- monoclinic ordered SnS1.25Se0.75 (Cm), Cm ordering, 50% unlike pairs: r2SCAN (remark: doubtful: it includes the strain energy of another functional's geometry) energy relative to the Cm order with 33% unlike pairs -4.062 meV/atom